Simulation summary

monoclinic HfO2 (P21/c), In on Hf's site next to Zr on Hf's site, charge -1, atom: Zr with 7 O at 2.01 to 2.28 Å, part of the defect; r²SCAN ΔSCF (remark: such values missed their lab check, which had only other elements); Zr 3d core-level shift with respect to Zr_Hf in the 0 charge state -0.27 eV; Zr 3d initial-state CLS vs. Zr_Hf (q = 0) -0.27 eV; final-state screening term in ΔE_B(Zr 3d) relative to Zr_Hf(q = 0) 0.00 eV